Sn2ZnO3 (tin zinc oxide) (space group Pmn2_1); r2SCAN+D3(BJ); a: 3.312 Å; lattice parameter b: 4.701 Å; unit cell dimension c: 14.09 Å; mass per unit volume: 5.312 g/cm3; nearest-neighbor distance averaged over all atoms: 1.990 Å; mean layer spacing: 4.701 Å
ScSbTe (space group I4/mmm), (100) surface, 10.3 Å film; HSE06; calculated bandgap: 0.0 eV
IrCo7Si8 (iridium cobalt silicide) (space group R3), Fe substitutional on Co (Fe_Co) (site 3 of 3), substitution level 1/14; BEEF-vdW; DOS near EF (about ±0.4 eV): 0.510 states/eV per atom
Ta3Au (space group P4/mmm), (110) surface, 9.5 Å film; PBEsol; surface energy σ: 2.3 J m⁻²
(0001) Rh surface (space group R-3m), thickness t = 19.6 Å; PBEsol; work function: 5.2 eV; vs measured: Rh (Fm-3m): work function 4.76 eV
OsGe (space group P213); GW (G0W0 from PBEsol); strong-absorption onset (α = 10 μm⁻¹): 1.186 eV; optical reflectivity at a wavelength of 589 nm: 48.56 %; 589 nm refractive index: 4.847; k (589 nm): 1.871; 193 nm refractive index: 3.230; k (193 nm): 2.714
intermetallic MgLu2Ni9 (space group R3m); r2SCAN; DOS near EF (about ±0.4 eV): 0.823 states/eV per atom; spin polarization ratio near the Fermi energy: -40.48 %; shear modulus (VRH average): 70.82 GPa; isotropic Young's modulus in the Voigt–Reuss–Hill (VRH) scheme: 184.4 GPa; C11: 253.5 GPa; C12: 117.1 GPa
(100) intermetallic HfNbAu surface (space group P4/nmm), thickness t = 5.1 Å; PBEsol; work function: 3.8 eV
intermetallic Mg2Zn3Ga4 (space group Fmmm), Cu substitutional on Ga (Cu_Ga), substitution level 1/16; r2SCAN; a: 5.155 Å; lattice parameter b: 8.559 Å; unit cell dimension c: 13.80 Å; ⟨d⟩ from the doped site to its 13 NNs: 2.916 Å; relative change in volume per atom: -1.523 %
LaScP (space group I4/mmm), Zr substituting for Sc, 25% Zr; HSE06; DOS near EF (about ±0.4 eV): 0.822 states/eV per atom
NbNiSi (niobium nickel silicide) (space group Pnma); HSE06; calculated bandgap: 0.0 eV
Ac4Ag4O4SeS3 (space group I4mm); PBEsol; directionally averaged hole effective mass (harmonic mean): 0.441 m0
intermetallic Ni4InSn6 (space group I-42m); LDA (remark: doubtful: it includes the strain energy of another functional's geometry); formation energy: 0.0 eV atom⁻¹
(110) intermetallic Mg3Sc4Al surface (space group P4/mmm), thickness t = 7.4 Å; r2SCAN; calculated bandgap: 0.0 eV
intermetallic Hf4Ru3Ir (space group I4/mmm); optB88-vdW (remark: doubtful: it includes the strain energy of another functional's geometry); formation energy: -0.9 eV atom⁻¹
Ag5BiTe6 (silver bismuth telluride) (space group C2/m), neutral Ag-on-Te antisite (Ag_Te) (site 2 of 2), calculated in a cell of 36 atoms; r2SCAN; mean outward displacement of first-shell atoms from the defect site: -0.062 Å; maximum host-atom displacement: 0.448 Å
intermetallic Ca2AgGa5 (space group P2_1/m), neutral Ag monovacancy (V_Ag), 32-atom supercell, referenced to the pure elements; PET-OMat-S (machine-learned potential); E_form: 0.8 eV
W6PCl17 (space group Imm2), neutral Cl vacancy (site 2 of 8), 24-atom cell; r2SCAN; net μ_spin per cell: 3 μ_B; maximum local spin moment: 0.566 μ_B
U2N3 (space group P-3m1), (0001) surface, 11.3 Å film; SevenNet-l3i5 (machine-learned potential); surface energy σ: 1.1 J m⁻²
MgCdHg3Te5 (magnesium cadmium mercury telluride) (space group Cm), P substitutional on Te (P_Te) (next to 3 Cd and 1 Hg), substitution level 1/15; PET-OMat-S (machine-learned potential); substitution energy: 1.2 eV
intermetallic MgTi5Ni6 (space group C2/m), neutral Ti monovacancy (V_Ti) (site 1 of 3), 24-atom supercell, referenced to the pure elements; WC (remark: doubtful: it includes the strain energy of another functional's geometry); E_form: 1.1 eV
Ti4VC2N3 (space group R3m), S substitutional on N (S_N) (site 3 of 3), substitution level 1/12; HSE06 (remark: doubtful: it includes the strain energy of another functional's geometry); substitution energy: 1.5 eV
NiAuSnSb (nickel gold tin antimonide), (11-20) slab, slab thickness of about 10 Å, surface indexed in the ordered cell; rev-vdW-DF2; work function: 4.7 eV
(001) intermetallic NiCu surface (space group C2/m), thickness t = 7.7 Å; LDA; work function: 4.6 eV
(100) CdHg4STe4 surface (space group Imm2), thickness t = 4.5 Å; HSE06; ionization potential: 5.7 eV
MgTe2 (space group Pnnm); HISS+SOC; calculated smallest direct gap: 1.782 eV
CuNb2Se6, Sb substituting for Se (site 2 of 3) in a sheet, 1 in 18; HSE06; DOS near EF (about ±0.4 eV): 0.282 states/eV per atom
CaPdF4 (space group I4/mcm); r2SCAN0 (remark: doubtful); calculated maximum bandgap in the neighbourhood of the Fermi energy: 4.558 eV
Nb4SiBi2, (100) slab, thickness ≈ 10 Å, indices referred to the ordered cell, V substituted for the outermost Nb; PBEsol; nearest-neighbor distance averaged over all atoms: 2.594 Å; geometric thickness (center to center of the outermost atoms): 8.834 Å; distance from a substituent to the closest unsubstituted atom of the slab: 2.405 Å
L10 TiAl, As substitutional on Al (As_Al), 12.5% As substitution; PBEsol; DOS near EF (about ±0.4 eV): 0.771 states/eV per atom
CoNiAs (space group Pnma), neutral Ni-on-As antisite, 24-atom cell, from the pure elements; PBEsol; E_form: 2.5 eV
intermetallic Au4Ag5In, (100) slab, thickness ≈ 7 Å, indices referred to the ordered cell, Cu substituted for the outermost Ag; r2SCAN (remark: doubtful); DOS near EF (about ±0.2 eV): 0.295 states/eV per atom